Simulation summary

Calculations on the (0001) surface of MgSnTeO6 (P-31c) with r2SCAN meta-GGA yield an ionization potential of 8.80 eV. With the study of a defect (r2SCAN+rVV10, along one configuration coordinate), we obtain for a Cr substitutional on Bi in orthorhombic bismuth(III) selenide (Pnma) a defect luminescence FWHM at room temperature of 0.46 eV and a total Huang-Rhys (HR) factor of the defect centre of 121.3.